Simulation summary

Formula; Symmetry; Case; Method; Remark; Result
MgCdZn2O4; Pm; -; PBEsol; -; V/N 13 Å³/atom
monoclinic NbSn₂Se₆; C2/m, no. 12; -; PBE+D3(BJ); -; average interlayer distance d 5.863 angstrom
tetragonal zirconium titanate (ZrTiO₄); I4₁/a, no. 88; -; LDA; -; V/N 10 Å³/atom
orthorhombic K₂MnTe₂; Ibam, no. 72; -; PET-OMat-S (machine-learned potential); -; formation energy from the elements -0.8 eV atom⁻¹
ZrSnS₂Se₂; -; S_Se× in a sheet, 36-atom host supercell; PBE; -; work function Φ 6.2 eV
CdSnGe2O7; C2; -; PBE; -; V/N 13 Å³/atom
orthorhombic Sr₃P₄; Fdd2, no. 43; (010) facet, film 8.6 angstroms in thickness; HSE06@PBE; -; electron affinity 1.8 eV
NbTaS2Se2; -; sheet; PBE+SOC; doubtful; near-Fermi-level density of states (DOS, window half-width ≈ 0.4 eV) 0.638 states/eV per atom
rhombohedral HfNbCN; R3m, no. 160; Hf_Nb×, 28-atom host supercell; r2SCAN; -; "average outward displacement of the defect's nearest neighbors -0.002 angstrom; maximum change in position of a host atom 0.061 angstrom"
monoclinic TiTa₂VO₈; P2/m, no. 10; -; r2SCAN; doubtful: it includes the strain energy of another functional's geometry; mixing enthalpy with respect to P2/m TiV₃O₈ and P2/m TiTa₃O₈ -120.6 meV atom⁻¹
K2Ba3Sr2Ca; R3m; -; PBE; -; "near-Fermi-level density of states (DOS, window half-width ≈ 0.4 eV) 1.436 states/eV per atom; mixing enthalpy with respect to R3m K₂Ba₃Sr₃ and R3m K₂Ba₃Ca₃ 8.346 meV atom⁻¹"
cubic Ni₂MnIn; Fm3̄m, no. 225; V_In×, 32 atoms per supercell, pure elements as reference; r2SCAN; doubtful: it includes the strain energy of another functional's geometry; formation energy E_f 2.2 eV
triclinic ZnCd₂Hg₃Te₆; P1, no. 1; -; PBEsol; -; formation energy from the elements -0.3 eV atom⁻¹
orthorhombic HfTi₃; Imm2, no. 44; (100) facet, film 6.0 angstroms in thickness; revPBE; doubtful; near-Fermi-level density of states (DOS, window half-width ≈ 0.2 eV) 1.190 states/eV per atom
rhombohedral Mg₃ZnO₄; R3̄m, no. 166; (112̄0) facet, film 7.5 angstroms in thickness; HSEsol; -; electron affinity 2.9 eV
tetragonal TaRu₂Al; P4/mmm, no. 123; (110) facet, film 8.8 angstroms in thickness; PBE; -; "average distance from each atom to its closest neighbor 2.613 angstrom; z_max − z_min of the slab's atomic positions 6.779 angstrom; shortest interatomic distance d_min 2.560 angstrom"
tetragonal Si₃CGe₂; I4̄m2, no. 119; (100) facet, film 3.6 angstroms in thickness; LDA; doubtful: the gap is so narrow that the bands may be crossed or inverted; calculated band gap 0.1 eV
cubic diruthenium phosphide (Ru₂P); Fm3̄m, no. 225; (111) facet, film 9.5 angstroms in thickness; r2SCAN; -; near-Fermi-level density of states (DOS, window half-width ≈ 0.2 eV) 1.256 states/eV per atom
trigonal Cu₃Co₃S₄Se₂; P3m1, no. 156; Cl_Se (3-fold site), with 16.7% chlorine; WC; doubtful; net spin magnetization integrated over the cell 4.619 μ_B
rhombohedral NaBiSeTe; R3m, no. 160; (112̄0) facet, film 6.5 angstroms in thickness; HSE06; -; electron affinity 3.9 eV
tetragonal zinc telluride (ZnTe); I4̄m2, no. 119; Zn_Te×, biaxially strained by +1.2% in the (001) plane, supercell of 32 atoms, tellurium-rich; PET-OMat-S+D3(BJ) (machine-learned potential); -; formation energy E_f 4.2 eV
trigonal Na₁₄Mn₂O₉; P3̄, no. 147; V_Na× (site 3 of 3), 25-atom host supercell; SCAN; -; "net spin magnetization integrated over the cell 9 μ_B; max. atomic spin moment ms 4.322 μ_B"
rhombohedral Cd₄HgS₅; R3m, no. 160; (112̄0) facet, film 4.2 angstroms in thickness; LDA; doubtful: it includes the strain energy of another functional's geometry; surface energy per unit area 0.4 J/m²
NiAl; Pmmn; (001) surface, 10.2 Å film; r2SCAN; doubtful: it includes the strain energy of another functional's geometry; surface energy per unit area 1.4 J/m²